When a neutral Al vacancy in UAl3 [Pm-3m] (32-atom cell, U-rich) is calculated with r2SCAN (remark: doubtful: it includes the strain energy of another functional's geometry), the defect formation energy is 1.98 eV.